Computed values

Pb₃SSe₂ (C2/m) by r²SCAN -> calculated VBM–CBM gap 0.7 eV
Ti₃Ru₂PtFe₃Al₃ (Imm2) by PBEsol+DMFT -> calculated VBM–CBM gap 0.0 eV
ScGe₂GaSeS₄ (Cm), same cell size and shape as ScGe₂SbSeS₄ by mTASK -> calculated VBM–CBM gap 0.6 eV
CsAuCaTe₂ (Cmme) by HSE -> calculated VBM–CBM gap 2.6 eV
Mg₅SSeTe₃ (R3m), +0.8% uniaxial strain parallel to [0001] by evGW0@r2SCAN -> calculated VBM–CBM gap 3.2 eV
CsRbNa₂S₂ (P4mm) by HSE12 -> calculated VBM–CBM gap 3.7 eV
MgHfN₂ (R-3m), same cell size and shape as MgTiN₂ by HSE -> calculated VBM–CBM gap 1.7 eV
zinc-blende MgSe (F-43m) by PBE0 -> calculated VBM–CBM gap 4.3 eV; vs experiment: band gap = 4.0 eV (zincblende)
Y₃Au₂CuAl₃ (P-62m) by LDA -> calculated VBM–CBM gap 0.0 eV
MgAl5 (P-6m2) by HSE -> calculated VBM–CBM gap 0.0 eV
Ba2Bi2O5 (P21/c) by DD-PBE0+SOC -> calculated VBM–CBM gap 3.3 eV
Ti₄GaSi (I422) by HSE -> calculated VBM–CBM gap 0.0 eV
Zr3C2 (R-3m), on the lattice of Ta3C2 by r²SCAN -> calculated VBM–CBM gap 0.0 eV
OsPt₅ (Cmmm) by HSE -> calculated VBM–CBM gap 0.0 eV
RbKCa₂Sb₂ (P4mm) by GGA-PBEsol -> calculated VBM–CBM gap 1.5 eV
2H-YCuO2 (P63/mmc), +0.8% biaxial strain in the (10-10) plane by PBE0 -> calculated VBM–CBM gap 4.7 eV; vs experiment: unstrained YCuO2 (phase not stated): optical gap = 3.5 eV